First-principles data

We ran DFT (r2SCAN) on Ra2Mg2SbPH2 (Pm) and found that its mixing enthalpy with respect to P3m1 RaMgPH and P3m1 RaMgSbH is 8.841 meV atom⁻¹. When Mg4Ra4SbP3H4 (#156) is calculated with SCAN0 (remark: doubtful: it includes the strain energy of another functional's geometry), the mixing enthalpy with respect to P3m1 RaMgPH and P3m1 RaMgSbH is 8.206 meV atom⁻¹.